crystal & symmetry & system & functional & remark & result \\
\hline
MgB$_9$N & #166 & N-site P (P$_\text{N}$) & r2SCAN with HSE06 band edges & - & (0/+) CTL above the VBM 0.11 eV; (0/+) CTL below the CBM 2.26 eV \\
BaP$_{10}$ & #36 & P-site S (S$_\text{P}$), at (0, 0.19, 0.58), Wyckoff 4a & HSE06 & - & (−/+) CTL above the VBM 1.36 eV; (−/+) CTL below the CBM 0.59 eV \\
cubic indium sesquioxide & - & vacancy–vacancy defect pair (V$_\text{O}$–V$_\text{In}$) & HSE06 & the host may rearrange around v_In–v_O(+3); the host may rearrange around v_In–v_O(+2) & (2+/3+) CTL above the VBM 0.32 eV; (2+/3+) CTL below the CBM 2.28 eV \\
Sr$_3$GeO$_5$ & #130 & Ge-site As (As$_\text{Ge}$) & HSE06 & - & (−/+) CTL above the VBM 3.24 eV; (−/+) CTL below the CBM 1.38 eV \\
Y2MgSe4 & Fd-3m & interstitial H & DD-RSH-CAM & - & (−/+) CTL above the VBM 1.86 eV; (−/+) CTL below the CBM 0.80 eV \\
Ba$_2$MgGa$_2$P$_4$ & #12 & vacancy on the Ba sublattice (V$_\text{Ba}$) & r2SCAN with HSE06 band edges & further charges may be stable & (0/2+) CTL above the VBM 0.49 eV; (0/2+) CTL below the CBM 0.42 eV; (2−/0) CTL above the VBM 0.77 eV; (2−/0) CTL below the CBM 0.15 eV \\
sulvanite Cu$_3$NbTe$_4$ & - & H at an interstitial site (H$_\text{i}$) & HSE06 & - & (0/+) CTL above the VBM 0.59 eV; (0/+) CTL below the CBM 0.93 eV; (−/0) CTL above the VBM 0.76 eV; (−/0) CTL below the CBM 0.77 eV \\
Li$_6$NBr$_3$ & #73 & vacancy on the Li sublattice (V$_\text{Li}$), Wyck. 16f, x/a = 0.11, y/b = 0.11, z/c = 0.46 & r2SCAN with HSE06 band edges & - & (−/0) CTL above the VBM 1.71 eV; (−/0) CTL below the CBM 1.78 eV \\
MgCd$_7$O$_8$ & #156 & Cd-site In (In$_\text{Cd}$), Wyckoff position 1b at (1/3, 2/3, 0.49) & r2SCAN with HSE06 band edges & Its formation energy is below zero at every Fermi level, so either the crystal takes up this defect in bulk, or a competing phase that would limit it isn't listed & (0/+) CTL above the VBM 1.44 eV; (0/+) CTL below the CBM 0.02 eV \\
CaTiTeO$_6$ & #149 & Te antisite on the Ti site (Te$_\text{Ti}$) & r2SCAN with HSE06 band edges & further charges may be stable & (0/2+) CTL above the VBM 3.01 eV; (0/2+) CTL below the CBM 1.29 eV \\
low quartz (silicon dioxide) & - & Mg–C defect pair (Mg$_\text{Si}$–C$_\text{Si}$) & HSE06 & C_Si–Mg_Si can rearrange into a lower defect & (−/0) CTL above the VBM 2.50 eV; (−/0) CTL below the CBM 5.28 eV; (2−/−) CTL above the VBM 3.30 eV; (2−/−) CTL below the CBM 4.48 eV \\
ScVO$_2$(SeO$_3$)$_2$ & #14 & vanadium antisite on the Sc site & r2SCAN with HSE06 band edges & - & (+/2+) CTL above the VBM 0.94 eV; (+/2+) CTL below the CBM 3.02 eV; (0/+) CTL above the VBM 1.83 eV; (0/+) CTL below the CBM 2.12 eV; (−/0) CTL above the VBM 3.07 eV; (−/0) CTL below the CBM 0.88 eV \\